Computed values

Task: estimate the r²SCAN on r²SCAN+rVV10 geometries result for an O atom (in C12H10Co2O6; bonded to C, and to Zr of the surface; O-C 1.15 Å, O-surface Zr 2.55 Å) of reacted dicobalt hexacarbonyl tert-butylacetylene (rearranged) on pristine (-111) facet of m-ZrO2 (coverage 0.75 per nm²) (remark: other products may be lower).
Answer: Bader charge of O (ground state) -1.21 e

Q: What does r²SCAN on r²SCAN+rVV10 geometries give for an O atom (in C5CrO5; bonded to C; O-C 1.14 Å; one of 2 alike) of the adsorbed product of the step Cr(CO)6 → Cr(CO)5* + CO on HfO2(-111) (monoclinic, hydroxylated, 2.3 terminal OH nm⁻² + 2.3 bridging OH nm⁻²) (coverage 0.76 per nm²) (remark: the product may have lower forms; less sure, as electrons probably drifted into a level that the hole pulls down)?
A: The Bader charge of O (with the core hole, counting its charge) is -0.68 e and the adsorbate's gain of Bader electrons with the core hole (which overstates the charge transfer) is 0.14.

Task: estimate the r²SCAN on r²SCAN+rVV10 geometries result for an O atom (in C2H6GaO3; bonded to 2 O; accepting an H bond from O) of the adsorbed product of the step O-GaMe2* + O3 → O-GaMe(OOOMe)* (earlier: GaMe3 binds at O-H and loses Me as CH4) on (010) β-Ga2O3 hydroxylated to 5.8 bridging and 5.8 terminal OH/nm² (coverage 0.73 per nm²) (remark: the product may have lower forms; less sure, as electrons probably drifted into a level that the hole pulls down).
Answer: Bader charge of O (with the core hole, counting its charge) -0.02 e and adsorbate's gain of Bader electrons with the core hole (which overstates the charge transfer) 0.27

Q: What does r²SCAN on r²SCAN+rVV10 geometries give for an O atom (in C10H28GeO2SbSi2; bonded to C and Ge; accepting an H bond from O; one of 2 alike) of the adsorbed product of the step O-Ge(OEt)3* + Sb(SiMe3)3 → O-Ge(OEt)2(Sb(SiMe3)2)* + SiMe3(OEt) (earlier: Ge(OEt)4 binds at O-H and loses OEt as EtOH) on α-cristobalite SiO2(101) with 4.9 Q³ silanols/nm² (coverage 0.61 per nm²) (remark: the product may have lower forms; less sure, as electrons probably drifted into a level that the hole pulls down)?
A: The Bader charge of O (with the core hole, counting its charge) is -0.71 e and the adsorbate's gain of Bader electrons with the core hole (which overstates the charge transfer) is 0.12.